Simulation summary

1. Cu Σ5(310) grain boundary (structure 2) with O at interstitial site 2 and S substituted at the tight site: r²SCAN GB segregation energy E_seg per defect -1.21 eV, grain boundary energy -0.647 J m-2, excess free volume 1.51 angstrom
2. a Σ7(123) grain boundary in Cu with C in hole 1 and C in hole 2: r2SCAN (VASP, on a learned potential's structure, mesh ang: 32) GB segregation energy E_seg per defect -0.811 eV, grain boundary energy -0.11 J m-2
3. (10-11) grain boundary in Ru with interstitial C at site 2 and substitutional C at the loose site (3-fold supercell): r²SCAN GB segregation energy E_seg per defect -0.0443 eV, grain boundary energy 0.535 J m-2, excess free volume 0.455 angstrom, area-specific resistance 0.5886 fΩ m²
4. a Σ7(123) grain boundary in W with F in hole 2: PET-MAD (a learned potential) GB segregation energy E_seg per defect -3.78 eV, excess free volume 0.635 angstrom